Computed values

Calculations on AsFe3 [#223] with DFT (LDA) (remark: doubtful: it includes the strain energy of another functional's geometry) yield an energy relative to the Pm-3m structure of -123.9 meV/atom.
With RPA@r²SCAN, we obtain for cubic perovskite cesium magnesium fluoride (input structure in space group I4/mcm) an energy relative to the Pm-3m structure of -0.02 meV/atom.
With MS2, we obtain for KTO [#65] (remark: doubtful: it includes the strain energy of another functional's geometry) an energy relative to the Pm-3m structure of 34.87 meV/atom.
With RPA@PBEsol, we obtain for FeNi3 [#194] (remark: doubtful: it includes the strain energy of another functional's geometry) an energy relative to the Pm-3m structure of 6.12 meV/atom.
Calculations on CdAg3 [Pnma] with PET-OMAD-S (machine-learned potential) yield an energy relative to the Pm-3m structure of 11.26 meV/atom.
Calculations on Ir3Ta [#166] with DFT (LDA) (remark: doubtful: it includes the strain energy of another functional's geometry) yield an energy relative to the Pm-3m structure of 3.55 meV/atom.
Calculations on cesium lead bromide [#38] with DFT-PBEsol yield an energy relative to the Pm-3m structure of -10.84 meV/atom.
With B1WC, we obtain for Li3N [Cmcm] (remark: doubtful: it includes the strain energy of another functional's geometry) an energy relative to the Pm-3m structure of -20.14 meV/atom.
Calculations on SrHfO3 [P4mm] with WC (remark: doubtful: it includes the strain energy of another functional's geometry) yield an energy relative to the Pm-3m structure of 0.59 meV/atom.
With SCAN+rVV10, we obtain for lanthanum antimonide [#194] an energy relative to the Pm-3m structure of 0.57 meV/atom.
With DFT (LDA), we obtain for plutonium monosulfide [#194] (from an initial WZ structure) (remark: doubtful: it includes the strain energy of another functional's geometry) an energy relative to the Pm-3m structure of 93.07 meV/atom.
With hybrid DFT (HSE06), we obtain for PuSb [P63/mmc] (remark: doubtful: it includes the strain energy of another functional's geometry) an energy relative to the Pm-3m structure of -63.19 meV/atom.
With hybrid DFT (HSE06), we obtain for uranium arsenide [#225] (remark: doubtful) an energy relative to the Pm-3m structure of -254.5 meV/atom.
Calculations on HfPbS3 [#62] with DFT-PBEsol yield an energy relative to the Pm-3m structure of -214.8 meV/atom.